Simulation summary

formula, system, method, remark, Ru 3d5/2 XPS peak position on a Fermi-referenced binding-energy scale calibrated with one measured line [eV], EB(Ru 3d5/2) − EB(substrate Ru 3d5/2) [eV]
O(2×2)/Ru(0001) surface with hcp-site O at 1/4 ML coverage, "surface Ru atom (bonded to O and 9 Ru, and to Hf of the adsorbate; 1.3 Å below the adsorbate-free surface's top heavy atom) beside intact adsorbed Hf(OMe)4, θ = 0.99 nm⁻²", PBEsol ΔSCF on r2SCAN+rVV10 geometries, "its lab check passed, but had no case like this", 279.81, -0.18